diffusion of the Ni self-interstitial along the coincidence interface of NiAl(110) with Ta-terminated WC-type TaN(0001) (commensurate 13:20 interface supercell, rotated 16.1°, TaN strained 1.5%/-0.6%) was studied in RPBE (remark: the same calculation in r2SCAN missed its lab check; an idealized interface), where its migration barrier (along [001]) equals 1.35 eV, its migration barrier (along [1-10]) equals 1.35 eV, its migration barrier in the easiest direction minus the bulk's equals 1.17 eV and its migration barrier in the easiest direction minus the bulk's, plus the segregation energy equals -1.37 eV.
Within r2SCAN+rVV10, the reaction O-AlMeCl* + O3 → O-AlCl(CH2-OOOH)* (oxidant's insertion; following O-H* + AlMe2Cl → O-AlMeCl* + CH4; the grafted Al is bonded to one O and two OH of the surface) on hydroxylated α-Al$_{2}$O$_{3}$ substrate, (0001) face, bridging OH site density 15.3 nm⁻² (in-plane supercell area 1.37 nm²) is found to have a zero-point correction to the activation barrier (from the adsorbed state) of -0.15 eV, a zero-point correction to the transition-state energy (relative to the separated reactants) of -0.11 eV, a zero-point correction to the adsorption energy before reaction of 0.04 eV and a zero-point correction to the reaction energy (from the separated reactants to the product) of 0.16 eV.
Within LAK on r2SCAN geometries, an O atom (bonded to 1 Ga and 2 Zn; 2.95 Å from the defect) at an O vacancy holding one H (charge +1; as H on metal; the missing O was bonded to 2 Ga and 2 Zn; nearest metals Ga at 1.8 Å, Ga at 1.9 Å, Zn at 2.5 Å, Zn at 2.7 Å and Zn at 3.3 Å) in amorphous mixed oxide of indium, gallium and zinc in the atomic proportions 1:1:4 (remark: such values missed their lab check; a learned potential made the glass; includes a lasting rearrangement of the glass; the sign means little, as η is near 1) is found to have a quadrupole coupling C_Q of ¹⁷O of 3.82 MHz.
Within ωB97M-V//ωB97X-D3(BJ), the gas-phase ligand exchange Pt(CH3)2(cod) + SiCl4 → Pt(CH3)(cod)Cl + SiCl3CH3 (cod: 1,5-cyclooctadiene) (remark: not checked against measurements) is found to have a reaction enthalpy at 298 K of -52.2 kJ/mol, a Gibbs energy of reaction at 100 °C and 1 bar of -58.6 kJ/mol, a Gibbs energy of reaction at 200 °C and 1 bar of -60.2 kJ/mol, a Gibbs energy of reaction at 300 °C and 1 bar of -61.7 kJ/mol and a Gibbs energy of reaction at 400 °C and 1 bar of -63.3 kJ/mol.
Within r2SCAN, Cd diffusing by the vacancy mechanism in zirconium disilicide [No. 63] (Si-site substitution with a V_Si partner, c < a < b setting) is found to have a Bader charge of Cd (in the lowest state) of -0.20 e, a magnetic moment of Cd (in the lowest state) of 0 μB, a relaxation volume (in the lowest state) of 1.9 Å³, a shortest Cd-Si distance (in the lowest state) of 2.67 Å and a shortest Cd-Zr distance (in the lowest state) of 2.92 Å.
the process HF + Si(NH2)3(NHSi(OH)3) → Si(NH2)4 + SiF(OH)3 in the aqueous phase (undissociated solutes at 1 mol L⁻¹ in pure water, no explicit solvent molecules) was studied in PBE0-D3(BJ)/SMD//B3LYP-D4 (remark: checked against only a few measurements; the continuum hydrates HF too weakly), where its Gibbs energy of reaction at 25 °C equals -58.0 kJ/mol.
VOCl$_{3}$ + HI → V(OH)Cl$_{3}$I (addition, gas phase) was studied in CCSD(T)//ωB97X-D3(BJ) (remark: not checked against measurements), where its reaction enthalpy at 298 K equals 78.9 kJ/mol.
Vanadium replacing Si complexed with Ga replacing Si in 4H-silicon carbide (on a hexagonal Si lattice site and a quasi-cubic Si lattice site, respectively, total spin moment 0 μB in the 0 charge state and 1 μB in the -1 charge state) was studied in r2SCAN (remark: such energies were too low in their lab check), where its vertical emission energy if radiative (electron capture at charge 0) equals 0.84 eV, its vertical photoionization energy (electron release from charge -1) equals 1.47 eV, its vertical emission energy if radiative (hole capture at charge -1) equals 1.14 eV and its vertical photoionization energy (hole release from charge 0) equals 1.77 eV.
Within r2SCAN on HSE06 geometries, the Sn–Li complex (SnGa–LiGa) in beta-gallium oxide (charge +1, spin 1, on the Ga site with 4 O at a mean 1.84 Å and the Ga site with 6 O at a mean 2.00 Å, about Cs symmetry) is found to have a net spin on all the Ga atoms of -0.04 electrons, a net spin on all the Li atoms of -0.01 electrons, a net spin on all the O atoms of 2.05 electrons and a net spin on all the Sn atoms of 0.00 electrons.
Zn_Si defect near the interface between amorphous SiO$_{2}$ and the amorphous InGaZnO$_{4}$ beneath it (z = 1.1 Å into a-SiO$_{2}$ (z = 0 at interface 1), bonding neighbors: 4 O) was studied in TASK (remark: one site in one model; shallow levels aren't counted; includes a wider rearrangement of the stack), where its stable charge with the Fermi level at the VBM of amorphous InGaZnO4 equals 1 e and its stable charge with the Fermi level at the CBM of amorphous InGaZnO4 equals -2 e.
An interstitial Fe atom (Fe$_\text{i}$) in LiNbO3-type lithium tantalate was studied in r2SCAN with HSE06 band edges (remark: a lower state may be missing; less sure for a partly filled d or f shell; an unsure finite-size correction; the host's gap is unsure; the guest may have taken a host atom's site), where its transition level above valence band (+5/+3) equals 1.31 eV and its transition level below conduction band (+5/+3) equals 4.13 eV.
An O atom (bonded to 4 Ga; 3.01 Å from the defect) at an O vacancy (charge +2; the missing O was bonded to 3 Ga; nearest metals Ga at 1.8 Å, Ga at 2.0 Å, Ga at 2.4 Å, Ga at 3.2 Å and Ga at 3.2 Å) in Ga-Zn-O in the amorphous phase (Ga:Zn at. ratio 5:1) was studied in r2SCAN (remark: not checked against measurements; a learned potential made the glass; without the cell's charged background, about 0.2 eV higher per unit of positive charge; with the core hole its sign may differ), where its initial-state O 1s binding-energy shift (relative to its element's mean in the defect-free film) equals 0.06 eV and its initial-state O 1s binding-energy shift (relative to the same atom without the defect) equals 0.20 eV.